Formula	Case	Theory	Remark	Result
(2×2)-O/Ru(0001) with 1/4 ML of O at hcp sites	MoCl5 adsorbed on a full inhibitor layer of aniline (bound by aniline → C6H6N* + ½ H2; 4.0 per nm²), less one molecule per cell,, 1.76 nm² cell	rev-vdW-DF2//r2SCAN+rVV10	not checked against measurements	molecular adsorption energy (negative if bound) -2.88 eV
a-HfO2 (6.7 OH/nm²)	HfCl4 adsorbed on a full inhibitor layer of FC6H4NH2 (bound by FC6H4NH2 + OH* → C6H5NF* + H2O; 3.3 per nm²), 1.19 nm² cell	transition-state theory on r2SCAN+rVV10	not checked against measurements; it binds more strongly between the inhibitors; one patch of a glass that a learned potential made; rates may be too high at low temperature; with estimated vibrations	Arrhenius activation energy of molecular desorption (250 °C) 0.74 eV; log10 of the prefactor of molecular desorption in s⁻¹ (250 °C) 18.2; log10 of the rate constant of molecular desorption in s⁻¹ (150 °C) 9.3; log10 of the rate constant of molecular desorption in s⁻¹ (250 °C) 11.0; log10 of the rate constant of molecular desorption in s⁻¹ (350 °C) 12.2
NH2-functionalized α-cristobalite SiO2(101) (4.9 groups nm⁻²)	reaction Ru(tmm)(CO)3 → Ru(tmm)(CO)2* + CO (Ru(tmm)(CO)3 = tricarbonyl(trimethylenemethane)ruthenium), 1.63 nm² cell	HSE06-D3(BJ)//r2SCAN+rVV10	not checked against measurements; the slab has a lower form; the surface is metastable, as it has a lower form	reaction energy (from the separated reactants to the adsorbed products) 0.24 eV; reaction energy (from the separated reactants to the separated products) 0.35 eV; desorption energy of the gaseous product 0.11 eV
amorphous MoO3 with 4.1 OH per nm² (a model of molybdenum's native oxide), carrying the product of MoOCl4 → MoOCl3* + Cl*	reaction MoOCl3* + H2 → MoHCl3(OH)*, 1.46 nm² cell	r2SCAN+rVV10	not checked against measurements; one patch of a glass that a learned potential made; the precursor's own reaction is doubtful	activation barrier (from the adsorbed state) 2.20 eV; transition-state energy (relative to the separated reactants) 2.18 eV; reaction energy (from the separated reactants to the adsorbed products) 1.06 eV
bare Cu(111)	HfCl4 adsorbed on a full inhibitor layer of thiophene (bound by thiophene → C4H3S* + ½ H2; 4.7 per nm²), less one molecule per cell,, 1.48 nm² cell, gas at 10 Pa	transition-state theory on rev-vdW-DF2//r2SCAN+rVV10	not checked against measurements; the inhibitors move aside, over an unknown barrier; with estimated vibrations	log10 of the equilibrium fractional coverage by the intact molecule, ignoring reactions (250 °C) -10.4
bare Cu(111) versus α-cristobalite SiO2(101) with 4.9 single silanols per nm²	initial uptake of methoxo(methyl)bis(methylcyclopentadienyl)hafnium with no inhibitor, precursor at 10 Pa	transition-state theory on optB88-vdW//r2SCAN+rVV10 (no better than guessing on published processes)	r2SCAN+rVV10 missed its lab check on sticking probabilities; first steps on ideal surfaces, not a film's selectivity; the limits are for a further step that takes 1 s or no time; this approach missed its lab check on selectivity; uptake on Cu(111) may be too high	lower limit of log10 of the uptake rate on Cu(111) over that on hydroxylated cristobalite (150 °C) -10.3; lower limit of log10 of the uptake rate on Cu(111) over that on hydroxylated cristobalite (250 °C) -9.5; lower limit of log10 of the uptake rate on Cu(111) over that on hydroxylated cristobalite (350 °C) -8.0; upper limit of log10 of the uptake rate on Cu(111) over that on hydroxylated cristobalite (150 °C) -2.1; upper limit of log10 of the uptake rate on Cu(111) over that on hydroxylated cristobalite (250 °C) -2.9; upper limit of log10 of the uptake rate on Cu(111) over that on hydroxylated cristobalite (350 °C) -2.5
amorphous Si3N4 with 4.3 NH2 and 4.3 NH per nm²	reaction [C2H3O2]* + MoCp2H2 → H* + [C2H3O2]MoH(C5H5)2 (MoCp2H2 = bis(cyclopentadienyl)dihydridomolybdenum) at a full inhibitor layer of acetic acid (bound by AcOH + NH2* → C2H3O2* + NH3; 4.3 per nm²), 1.16 nm² cell, gas at 10 Pa	transition-state theory on r2SCAN+rVV10	not checked against measurements; its edge-sharing tetrahedra may be unusually reactive; one patch of a glass that a learned potential made; the slab has a lower form; with estimated vibrations	log10 of the prefactor of the reaction from the adsorbed state in s⁻¹ (250 °C) 11.5; log10 of the rate constant of the reaction from the adsorbed state in s⁻¹ (250 °C) -18.9
θ-TaN(0001), with a full layer of NH in the places of the next N versus amorphous Si3N4 with 4.3 NH2 and 4.3 NH per nm²	initial uptake of MoF6 with no inhibitor, precursor at 10 Pa	transition-state theory on rev-vdW-DF2//r2SCAN+rVV10 (no better than guessing on published processes)	this method missed its lab check on sticking probabilities; first steps on ideal surfaces, not a film's selectivity; one patch of a glass that a learned potential made; the slab has a lower form; this approach missed its lab check on selectivity; uptake on NH-covered TaN may be too high	log10 of the uptake rate on NH-covered TaN over that on Si3N4 (250 °C) -4.7; log10 of the uptake rate on NH-covered TaN over that on Si3N4 (400 °C) -3.5; log10 of the uptake rate on NH-covered TaN over that on Si3N4 (550 °C) -2.8
bare TiN(100)	dicarbonyl(cyclopentadienyl)(ethyl)ruthenium adsorbed on a full inhibitor layer of acetylacetone (enol) (bound by Hacac → C5H7O2* + ½ H2; 3.4 per nm²), less one molecule per cell,, 1.78 nm² cell	rev-vdW-DF2//r2SCAN+rVV10	not checked against measurements; its electronic state is in doubt	molecular adsorption energy (negative if bound) -0.33 eV
clean (110) facet of Mo	reaction MoCl5 → MoCl4* + Cl* at a full inhibitor layer of pinacolborane (bound by HBpin → BC6H12O2* + ½ H2; 2.6 per nm²), less one molecule per cell,, 1.54 nm² cell	optB88-vdW//r2SCAN+rVV10	not checked against measurements; other bonds change too	reaction energy (from the separated reactants to the adsorbed products) -7.29 eV
clean (110) facet of W	HfI4 adsorbed on a full inhibitor layer of aniline (bound by aniline → C6H6N* + ½ H2; 2.7 per nm²), 1.48 nm² cell	transition-state theory on rev-vdW-DF2//r2SCAN+rVV10	not checked against measurements; with estimated vibrations	Arrhenius activation energy of molecular desorption (250 °C) 0.69 eV; log10 of the rate constant of molecular desorption in s⁻¹ (150 °C) 10.6; log10 of the rate constant of molecular desorption in s⁻¹ (250 °C) 12.2
wurtzite CoO(0001) with 5.7 bridging OH per nm² (a model of cobalt's native oxide)	reaction O-H* + Ru(EtCp)2 → O-Ru(EtCp)* + EtCpH (Ru(EtCp)2 = bis(ethylcyclopentadienyl)ruthenium) at a full inhibitor layer of 3-hexyne (bound by hexyne + H* → C6H11*; 2.8 per nm²), 1.40 nm² cell	optB88-vdW//r2SCAN+rVV10	not checked against measurements; from a constrained structure, not a true saddle; this method nearly closes the oxide's gap	transition-state energy (relative to the separated reactants) 6.10 eV; activation barrier (from the adsorbed state) 6.96 eV; shift of the transition-state energy by the inhibitor (inhibited less uninhibited surface, each at its best site) 5.47 eV
bare NiAl(110)	reaction [C4H9S]* + MoO2Cl2 → Cl* + [C4H9S]MoO2Cl at a full inhibitor layer of butanethiol (bound by BuSH → C4H9S* + ½ H2; 6.5 per nm²), 0.92 nm² cell, gas at 10 Pa	transition-state theory on optB88-vdW//r2SCAN+rVV10	not checked against measurements; a lower path may exist; an inhibitor lifts off the surface, over an unknown barrier; from a constrained structure, not a true saddle; includes a rearrangement of the surface; the top may be a constrained point on the way into the layer; with estimated vibrations	log10 of the net rate per site in s⁻¹, ignoring competing reactions (250 °C) -10.3; log10 of the net rate per site in s⁻¹, ignoring competing reactions (400 °C) -8.3; log10 of the net rate per site in s⁻¹, ignoring competing reactions (550 °C) -7.0
a-WO3 surface (4.1 OH nm⁻²) representing the native oxide of tungsten	reaction O-[C6H11]* + MoCl5 → O-MoCl4* + [C6H11]Cl at a full inhibitor layer of 3-hexyne (bound by hexyne + H* → C6H11*; 2.7 per nm²), less one molecule per cell,, 1.46 nm² cell, gas at 10 Pa	transition-state theory on rev-vdW-DF2//r2SCAN+rVV10	not checked against measurements; a higher saddle may lie on the way; from a constrained structure, not a true saddle; may be too low, as electrons probably enter the slab's coarsely sampled conduction band; one patch of a glass that a learned potential made; other bonds change too; with estimated vibrations	log10 of the net rate per site in s⁻¹, ignoring competing reactions (250 °C) -24.8; log10 of the net rate per site in s⁻¹, ignoring competing reactions (400 °C) -19.5; log10 of the net rate per site in s⁻¹, ignoring competing reactions (550 °C) -16.2
a-InGaZnO4 (6.9 OH/nm²)	reaction O-H* + Ru(EtCp)2 → O-Ru(EtCp)* + EtCpH (Ru(EtCp)2 = bis(ethylcyclopentadienyl)ruthenium) at a full inhibitor layer of aniline (bound by aniline + OH* → C6H6N* + H2O; 4.3 per nm²), less one molecule per cell,, 1.16 nm² cell, gas at 10 Pa	transition-state theory on optB88-vdW//r2SCAN+rVV10	not checked against measurements; a spectator ligand has slipped on or left its metal; an upper limit; from a constrained structure, not a true saddle; one patch of a glass that a learned potential made; the slab has a lower form; with estimated vibrations	log10 of the reverse rate constant in s⁻¹ (250 °C) 12.0; log10 of the reaction probability per collision (250 °C) -26.2
amorphous RuO2 film on Ru(0001) bearing 3.8 OH/nm² (model of the native oxide on Ru)	reaction C2H3O2* → CH3* + CO2 at a full inhibitor layer of acetic acid (bound by AcOH + OH* → C2H3O2* + H2O; 3.8 per nm²), 1.57 nm² cell	optB88-vdW//r2SCAN+rVV10	r2SCAN+rVV10 missed its lab check on layers' densities and losses; its electronic state is in doubt; one patch of a glass that a learned potential made	reaction energy (to the adsorbed products) 1.11 eV; reaction energy (to the separated products) 1.76 eV; desorption energy of the gaseous product 0.65 eV